Within HSE, Sr₂InSbO₆ in C2/m, #12 is found to have a volume of 13.3 Å³ per atom. Within rVV10, ordered TiS₁.₅Te₀.₅ in P3m1, #156 is found to have a density of states within about 0.2 eV of the Fermi level of 0.449 states/eV per atom, a shear modulus (Hill average) of 16.49 GPa, a Young's modulus (Hill average) of 43.14 GPa, an elastic constant C11 of 106.9 GPa, an elastic constant C12 of 28.03 GPa and an elastic constant C13 of 14.39 GPa. Within r2SCAN+D4, LiCuAl2Te4 in I-4 is found to have a mean electronic relative permittivity of 7.030, a long-wavelength refractive index (mean over directions) of 2.651 and a birefringence (extraordinary less ordinary index) of -0.002. Within HSE06+D3(BJ), selenium oxydifluoride in P1, #1 (pressure: 2 GPa) is found to have a calculated band gap of 5.69 eV. Y3LiAl2 in P4/mmm was studied in GGA-PBEsol, where its lowest optical phonon at the zone centre (negative if imaginary) equals 83.42 cm⁻¹. Al₂B₃N₅ in I4̄m2, #119 (pressure: 2 GPa) was studied in GGA-PBEsol, where its volume equals 7.5 Å³ per atom. Within LDA, NaLi₂BiI₆ in R3, #146 (+3% equibiaxial strain in (0001), other strain components zero) is found to have a calculated band gap of 2.49 eV. Within BEEF-vdW, ScIrRhGa in F4̄3m, #216 is found to have a bulk modulus of 171 GPa. In4BSb5 in Imm2 (+1% biaxial strain in the (001) plane, other dimensions held) was studied in HSE, where its energy relative to the unstrained cell equals 2.109 meV/atom and its mean in-plane stress, positive in tension equals 1.063 GPa. Within GGA-PBEsol, alpha-titanium in P6₃/mmc, #194 (+1% axial strain in the [0001] direction) is found to have a resistivity times mean free path, ρλ (in the basal plane) of 12.80 10⁻¹⁶ Ω m², a resistivity times mean free path, ρλ (along c) of 9.647 10⁻¹⁶ Ω m², an energy relative to the unstrained cell of 0.749 meV/atom and a uniaxial stress, positive in tension of 1.338 GPa. Within GGA-PBEsol, CdZnPb2As4 in I-4 is found to have a volume of 27.8 Å³ per atom. Within r2SCAN-L, half-Heusler ZrCoAs (+2.4% equibiaxial strain in (001), other strain components zero) is found to have a calculated smallest direct gap of 1.844 eV. Within r²SCAN, TaRuIrAl in Pmmm, #47 is found to have a formation energy of -0.69 eV per atom. ordered Mg₀.₇₅Zn₀.₂₅Se₀.₂₅Te₀.₇₅ in R3m, #160 was studied in LDA, where its mean electron effective mass equals 0.13 electron masses. lithium platinate in C2/m, #12 (+1.5% axial strain in the [100] direction) was studied in r²SCAN, where its longest distance from Pt to its first shell of neighbours equals 2.036 Å and its mean transverse strain equals -0.436 %. KNaTe in P-62m was studied in r2SCAN+D4, where its mean electron effective mass equals 0.24 electron masses. Within MACE-MPA-0 (machine-learned potential), HfTiMoAu in P4mm, #99 is found to have a volume of 17.6 Å³ per atom. Within HSE, WCu2In in P4/mmm (on the lattice of WIr2In) is found to have a density of states within about 0.2 eV of the Fermi level of 0.285 states/eV per atom and a mean Fermi velocity of 7.315 10⁵ m/s. Rb₂NaCaF₆ in Fm3̄m, #225 (pressure: 3 GPa) was studied in GGA-PBEsol, where its volume equals 16.2 Å³ per atom. Within HSE, Hf₃NbCN₃ in P3m1, #156 is found to have a calculated band gap of 0.00 eV. Within MACE-MPA-0 (machine-learned potential), L12 Pd₃Sn in Pm3̄m, #221 (+3% equibiaxial strain in (110), other strain components zero) is found to have a lowest optical phonon at the zone centre (negative if imaginary) of 77.71 cm⁻¹. BaSrZn2SiGa in P3m1 was studied in GGA-PBEsol (remark: without LO-TO splitting), where its highest zone-center phonon frequency equals 266 cm⁻¹. Within SG4, ordered In₀.₂₅Ga₀.₇₅Sb in P4̄3m, #215 (remark: without LO-TO splitting) is found to have a highest zone-center phonon frequency of 209 cm⁻¹. Within HSE12s, Mg₇S₂Se₃Te₂ in R3m, #160 is found to have a calculated smallest direct gap of 2.264 eV and a hole mass (harmonic mean over directions) of 0.497 m_e.